First-principles data

When zinc blende AlN with Ca on 12.5% of the cation sites and Ti on 12.5% of the cation sites (stress-free, one quasi-random Al36Ca6Ti6N48 cell) is calculated with DFT-LDA (remark: the same calculation in HSE06 missed its lab check), the computed VBM–CBM gap (counting any defect levels) is 1.5 eV.

We ran ωB97X-D3(BJ) on gaseous Nb(NtBu)H2⁺ (triplet, rearranged, cation of: (tert-butylimido)dihydridoniobium) (remark: a ground state's spin is unsure) and found that its zero point energy (ZPE) is 3.929 eV.

When the gas-phase ion-pair formation e⁻ + SnMe(NMe2)3 → Sn(NMe2)3⁺ + CH3⁻ + e⁻ is calculated with ωB97M-V//ωB97X-D3(BJ) (remark: not checked against measurements), the thermodynamic threshold energy at 0 K is 8.95 eV.

When the gas-phase dissociation BH(NMe2) → B(NMe2) + H is calculated with PBE0-D3(BJ)//ωB97X-D3(BJ) (remark: not checked against measurements), the bond dissociation energy D_0 is 3.14 eV.

When the mean line of the regular Si atoms inside the amorphous SiO2 in a stack of amorphous La2O3 on an amorphous SiO2 substrate is calculated with PBEsol on HSE06 geometries (remark: one small model of the interface; the frozen core made Si's shifts 12% too large in test molecules), the site-to-site standard deviation of the initial-state Si 2p binding energy shift is 0.11 eV.

When Chevrel-phase TlMo6Se8 (r²SCAN geometry) is calculated with r2SCAN + SOC + Boltzmann transport with a constant mean free path (remark: the same calculation in r2SCAN missed its lab check), the apparent carrier conc. n_Hall at 295 K (from magnitude of avg. RH) is 0.816 ×10²² cm⁻³ and the Hall mobility per nm of mean free path at 295 K is 1.52 cm² V⁻¹ s⁻¹.

We ran ωB97X-D3(BJ) on an intermediate of the gas-phase ligand exchange ZrF4 + AlCl3 → ZrClF3 + AlCl2F (singlet, with both the old and the new bonds) and found that its S − ΣS(free reactants) at 298 K, 1 bar is -151.7 J/(mol K) and its Hirshfeld charge of the first reactant fragment is -0.01 e.

We ran PBEsol ΔSCF on r2SCAN+rVV10 geometries on an N atom (in C4H12NSi; bonded to H, C and Si, and to Hf of the surface) of reacted SiH2(NHtBu)2 (split into C4H12NSi (on Hf and O) and C4H10N (on Hf)) on bare, unpassivated (-111) surface of the monoclinic polymorph of HfO2 (coverage 0.76 × 10¹⁴ cm⁻²) (remark: not checked against measurements; other products may be lower) and found that its core-level N 1s binding-energy shift (relative to N bonded to H, C and Si in gaseous SiH2(NHtBu)2) is 0.97 eV.

When low-density amorphous InGaZnO4 (5.53 g/cm³) with one O atom replaced by N (fourfold O site in the pristine host, with Zn at 1.98 Å and In at 2.15, 2.40 and 2.40 Å) is calculated with r2SCAN meta-GGA (remark: a learned potential made the glass; not checked against measurements, and a related check on crystals missed; one site in one model), the (+/-) CTL above the VBM is 1.12 eV.

When the reaction [CHO2]* + Hf(NMe2)4 → NMe2* + [CHO2]Hf(NMe2)3 (Hf(NMe2)4 = tetrakis(dimethylamido)hafnium) at a full inhibitor layer of HCOOH (bound by HCOOH + OH* → CHO2* + H2O; 4.1 per nm²), less one molecule per cell, on a-SiO2 (4.1 OH/nm²) (cell footprint 1.45 nm²) is calculated with optB88-vdW//r2SCAN+rVV10 (remark: not checked against measurements; a higher saddle may lie on the way; one patch of a glass that a learned potential made; the slab has a lower form), the energy of the transition state with respect to the separated reactants is -0.36 eV and the energy barrier with respect to the adsorbed state is 0.87 eV.

When an isolated system of one neutral sulfur atom and one neutral thallium atom (unrestricted formalism, lowest electronic state obtained) is calculated with scalar-relativistic r2SCAN, the spin-squared expectation value ⟨S²⟩ at 0.3 Å is 3.75, the spin-squared expectation value ⟨S²⟩ at 0.35 Å is 3.75, the spin-squared expectation value ⟨S²⟩ at 0.4 Å is 3.76, the spin-squared expectation value ⟨S²⟩ at 0.45 Å is 0.76, the spin-squared expectation value ⟨S²⟩ at 0.5 Å is 0.82 and the spin-squared expectation value ⟨S²⟩ at 0.6 Å is 0.75.

When CH2N_ads on cobalt (0001) is calculated with rev-vdW-DF2 (remark: this method missed its lab check), the ΔEf (vs. CH4(g), NH3(g), H2(g)) is 0.96 eV.

When the reaction N-H* + HfCl4 → N-HfCl3* + HCl on AlN(0001), with NH2 on three in four of the top Al atoms and NH3 on the rest (1.00 nm² cell, gas at 10 Pa) is calculated with transition-state theory on ωB97M-V//r2SCAN+rVV10 (remark: r2SCAN+rVV10 missed its lab check on sticking probabilities; the polar slab has an unscreened field), the common logarithm of the net per-site reaction rate in s⁻¹ at 150 °C, competition from other reactions ignored is 0.9, the common logarithm of the net per-site reaction rate in s⁻¹ at 250 °C, competition from other reactions ignored is 3.2, the common logarithm of the net per-site reaction rate in s⁻¹ at 350 °C, competition from other reactions ignored is 3.9 and the common logarithm of the net per-site reaction rate in s⁻¹ at 450 °C, competition from other reactions ignored is 3.6.

We ran ωB97M-V/SMD//B3LYP-D4 on the aq. reaction producing HF + Si(NH2)(OSiH3)3 from SiF(OSiH3)3 + NH3 (non-ionized species at 1 mol·L⁻¹ in pure water, solvent not modeled explicitly) (remark: checked against only a few measurements; the continuum hydrates HF too weakly) and found that its change in Gibbs energy on reaction at 25 °C is 76.4 kJ/mol and its electronic reaction energy is 73.9 kJ/mol.

We ran LAK ΔSCF on r2SCAN geometries on an O atom (neighbours In at 2.01 Å (which has 5 O), In at 2.06 Å (5 O), In at 2.08 Å (6 O); 2.86 Å from the defect) at an O vacancy holding one H (charge +1; as H on metal; the missing O was bonded to 3 In; nearest metals In at 2.0 Å, In at 2.1 Å, In at 2.2 Å, In at 3.2 Å and Ga at 3.6 Å) in amorphous oxide with a metal composition of In:Ga:Zn = 3:1:1 (remark: not checked against measurements; a learned potential made the glass; without the cell's charged background, about 0.2 eV higher per unit of positive charge) and found that its ΔEB(O 1s) with respect to the pristine-film O average is -0.34 eV.

When In migration by the vacancy mechanism in WSi2 (I4/mmm) (on Si's site, paired with a vacancy of Si) is calculated with PBEsol on r2SCAN geometries (remark: the same calculation in r2SCAN missed its lab check; may not be converged with the cell's size), the activation energy for diffusion with a frozen-in vacancy concentration is 0.67 eV.

We ran ωB97M(2) with measured sublimation enthalpies on the reaction IrCp(CO)2(g) + 1/2 H2(g) → Ir(s) + CpH(g) + 2 CO(g) (remark: the same calculation in ωB97M-V missed its lab check) and found that its ΔHr at 298 K is 1.57 eV.

We ran PBE0-D3(BJ)/SMD//B3LYP-D4 on the aq. reaction producing SiH3(OH) + Si(OH)4 from H2O + Si(OH)3(SiH2OH) (non-ionized species at 1 mol·L⁻¹ in pure water, solvent not modeled explicitly) (remark: checked against only a few measurements) and found that its change in Gibbs energy on reaction at 25 °C is -119.5 kJ/mol.

We ran r2SCAN+rVV10//rev-vdW-DF2 on the reaction Pt(CH3)2(cod)* → Pt(CH3)2* + cod* on Si-terminated PtSi(011) (axes b < a < c) (cod: 1,5-cyclooctadiene) (remark: the same calculation in rev-vdW-DF2 missed its lab check; it probably has a faster way to split; DFT didn't follow the whole path; the saddle is mainly another motion than the bond's breaking) and found that its energy barrier for the surface reaction from the adsorbed initial state is 1.13 eV and its energy of the activated complex relative to the reactant in the gas phase is -1.37 eV.

We ran r2SCAN-D4/SMD//B3LYP-D4 on the aqueous cleavage of the Si-H bond of Si(OH)F2-H by HF (3 further explicit waters, etchant at 1 mol/L, associative path) (remark: this method missed its lab check) and found that its complexation free energy at 25 °C (reactant complex minus separated reactants) is 15.7 kJ/mol, its Gibbs free energy of the first transition state (Si-F bond formation and H transfer) relative to the separated reactants at 25 °C is 24.8 kJ/mol, its Gibbs free energy of the intermediate (adduct) relative to the separated reactants at 25 °C is 7.8 kJ/mol, its Gibbs free energy of TS2 (Si–H cleavage and 2 H transfers) relative to the separated reactants at 25 °C is 42.4 kJ/mol and its ΔG of the product complex vs. separated reactants (25 °C) is -77.3 kJ/mol.

When the etch step Cl2(g) → Cl (on 1 Ge) + Cl (on 1 Si) (Cl2 breaking its Cl-Cl bond) on bare Si0.5Ge0.5(100), with buckled dimers (p(2×2)) (1.22 nm² cell) is calculated with r2SCAN+rVV10 (remark: one random arrangement of the alloy), the ΔZPE of reaction, from isolated reactants to product is 0.04 eV.

We ran r2SCAN meta-GGA on a Ga atom (bonded to 5 O; to 4 O without the defect; 2.51 Å from the defect) at interstitial H (charge -1; as a hydroxyl; nearest metals Ga at 2.5 Å, Ga at 2.5 Å, Ga at 2.6 Å, Ga at 2.7 Å and Ga at 2.7 Å) in glassy Ga2O3 (remark: such values missed their lab check; a learned potential made the glass; metals trap two of the electrons, and in HSE06 such forms are almost never as stable as charge +1; includes a lasting rearrangement of the glass) and found that its C_Q(⁷¹Ga) is -15.1 MHz and its electric field gradient asymmetry parameter is 0.76.

When the reaction O-H* + MoOF4 → O-MoOF3* + HF on a-Ta2O5 (4.7 OH/nm²) (cell footprint 1.27 nm²) is calculated with ωB97M-V//r2SCAN+rVV10 (remark: not checked against measurements; one patch of a glass that a learned potential made; the slab has a lower form), the reaction energy from the separated reactants to the adsorbed products is -1.80 eV, the E(separated products) − E(separated reactants) is -1.15 eV and the desorption energy E_des of the gas-phase product is 0.65 eV.

We ran ωB97X-D3(BJ) on gaseous SbClBr (name: bromochloroantimony) and found that its Sb–Cl separation is 2.326 Å, its Sb–Br separation is 2.467 Å and its Br-Sb-Cl bond angle is 98 deg.

We ran RPBE on r2SCAN geometries on an Pd atom occupying an Ru site in amorphous Ru50Ta50 (average over sites) (remark: the same calculation in r2SCAN missed its lab check; a learned potential made the glass; only 2 sites gave a value; sites were chosen for an easy hop of the host's atom) and found that its activation energy of the vacancy hop relative to that of Ru itself (difference in barriers minus vacancy binding) is -0.27 eV.

We ran r2SCAN ΔSCF on r2SCAN+rVV10 geometries on an S atom (in CH3O3S; bonded to 3 O and C) of reacted MeSO3H (split into CH3O3S (on Al) and H (on O)) on a-Al2O3 (7.2 OH/nm²) (coverage 0.90 × 10¹⁴ cm⁻²) (remark: not checked against measurements; one small patch, and a learned potential made the glass; the surface is metastable, as it has a lower form; other products may be lower) and found that its S 2p3/2 XPS chemical shift vs. gas-phase CH3SO3H (S bonded to 3 O and C) is -0.88 eV, its initial-state part of the S 2p3/2 shift (relative to S bonded to 3 O and C in gaseous MeSO3H) is 0.16 eV and its final-state (screening) part of the S 2p3/2 shift (relative to S bonded to 3 O and C in gaseous MeSO3H) is -1.04 eV.

When the reaction Si-H* + BuSH → Si-SBu* + H2 (BuSH = butanethiol) on β-Si3N4(0001) with 6.0 Si-H and 6.0 NH per nm² (1.50 nm² cell, gas at 10 Pa) is calculated with transition-state theory on r2SCAN+rVV10 (remark: this method missed its lab check on sticking probabilities), the Arrhenius activation energy Ea with the adsorbed state as initial state, T = 250 °C is 1.95 eV, the log10 of the forward prefactor in s⁻¹ at 250 °C, with the adsorbed state as the initial state is 11.6, the log10 of the forward rate constant from the adsorbed state (s⁻¹) at 250 °C is -7.2, the log10 kr (reverse reaction, kr in s⁻¹) at 250 °C is -11.0 and the log10 of the reaction probability per impingement at T = 250 °C is -19.6.

We ran B2GP-PLYP-D3(BJ)//ωB97X-D3(BJ) on the gas-phase dissociation HfEt(NMe2)2 → Hf(NMe2)2 + C2H5 (remark: not checked against measurements) and found that its bond dissociation energy D_0 is 2.68 eV.

When wurtzite-type AlN with calcium substituted on 4.17% and tantalum on 2.08% of the cation sites (stress-free, one Al45Ca2TaN48 SQS, most favourable unconstrained ferroelectric reversal path identified in a cell of 48 f.u.) is calculated with DFT (PBEsol) (remark: not checked against measurements), the ΔEsw (switching barrier) is 84.2 meV per formula unit.

We ran transition-state theory on rev-vdW-DF2//r2SCAN+rVV10 on tricarbonyl(2,3-dimethylbutadiene)ruthenium adsorbed on a full inhibitor layer of 3-hexyne (bound by hexyne → C6H9* + ½ H2; 2.7 per nm²), less one molecule per cell, on bare Cu(111) (1.48 nm² cell) (remark: not checked against measurements; with estimated vibrations) and found that its activation energy of non-dissociative desorption at 250 °C (Arrhenius) is 0.62 eV, its log10(k_des/s⁻¹) for molecular desorption at 150 °C is 11.1 and its log10(k_des/s⁻¹) for molecular desorption at 250 °C is 12.5.

We ran RPBE//rev-vdW-DF2 on SiHCl3(a) → SiHCl2(a) + Cl(a) on CoSi2(110)-Co/Si (remark: it probably has a faster way to split) and found that its energy of the activated complex relative to the reactant in the gas phase is 0.92 eV.

When an O atom (bonded to 2 Si at 1.62 to 1.66 Å with an angle of 145°; 3.4 Å from the defect's centre; 0.5 Å into the amorphous SiO2 from the interface) at a Si dangling bond (backed by three Si, a centre of the Pb family) (charge 0; spin moment 1 μB; 1.0 Å into the Si from the interface) in a stack of nitrided SiO2 on Si(110) is calculated with r2SCAN ΔSCF on HSE06 geometries (remark: atoms' shifts narrowly missed their lab check; one small model of the interface; the mean of any spin-split line), the oxygen 1s binding energy minus its average over the interior of the amorphous SiO2 lacking the defect is -0.67 eV.